Calculated properties

Compound; Space group; System; Theory; Result
PbBi; P4/mmm; -; rSCAN; "mean density of states in a window of roughly ±0.2 eV centred on EF 0.494 states/eV per atom; average Fermi velocity 11.67 10⁵ m/s"
TiAu₂; I4/mmm; on the lattice of ScAu2; GGA-PBEsol; "mean density of states in a window of roughly ±0.2 eV centred on EF 0.640 states/eV per atom; average Fermi velocity 2.178 10⁵ m/s; spin polarisation near the Fermi level 41.26 %; maximum site-projected spin moment 0.291 μ_B"
CrPtAs; P6̄2m; on the lattice of CrNiAs; AM05; "mean density of states in a window of roughly ±0.2 eV centred on EF 0.490 states/eV per atom; spin polarisation near the Fermi level 55.20 %; maximum site-projected spin moment 2.790 μ_B"
V₂O₅; I4/mmm; at 4 GPa; GGA-PBEsol; mean density of states in a window of roughly ±0.2 eV centred on EF 0.292 states/eV per atom
Sn₂CGe; Pmm2; -; DFT-LDA; "mean density of states in a window of roughly ±0.2 eV centred on EF 0.311 states/eV per atom; average Fermi velocity 7.697 10⁵ m/s"
PtAg₃; Pm3̄m; -; GGA-PBEsol; "mean density of states in a window of roughly ±0.2 eV centred on EF 0.338 states/eV per atom; average Fermi velocity 8.418 10⁵ m/s; Hill shear modulus 40.56 GPa; E_VRH 111.8 GPa; elastic stiffness constant C11 181.8 GPa; elastic stiffness constant C12 139.0 GPa"
Cu₂ZrP₂; P3̄m1; +1.2% uniaxial strain along [0001]; GGA-PBE; mean density of states in a window of roughly ±0.2 eV centred on EF 0.148 states/eV per atom
CPb3; P-4m2; -; BLYP; "mean density of states in a window of roughly ±0.2 eV centred on EF 0.512 states/eV per atom; average Fermi velocity 6.183 10⁵ m/s"
B2 PdAl; -; -; r²SCAN; "mean density of states in a window of roughly ±0.2 eV centred on EF 0.301 states/eV per atom; average Fermi velocity 10.94 10⁵ m/s; Hill shear modulus 59.06 GPa; E_VRH 159.1 GPa; elastic stiffness constant C11 213.0 GPa; elastic stiffness constant C12 152.6 GPa"
ordered Hg₀.₅Zn₀.₅Se₀.₅Te₀.₅; R3m; -; PBE+D3; "mean density of states in a window of roughly ±0.2 eV centred on EF 0.524 states/eV per atom; average Fermi velocity 5.359 10⁵ m/s"
VTiCN; R3m; +2% uniaxial strain along [1-100]; SCAN; "mean density of states in a window of roughly ±0.2 eV centred on EF 0.410 states/eV per atom; average Fermi velocity 4.445 10⁵ m/s"
Mn₂FeCo; Immm; +2.4% biaxial strain in the (001) plane; revPBE; "mean density of states in a window of roughly ±0.2 eV centred on EF 1.255 states/eV per atom; average Fermi velocity 2.386 10⁵ m/s; spin polarisation near the Fermi level 41.35 %; maximum site-projected spin moment 2.181 μ_B"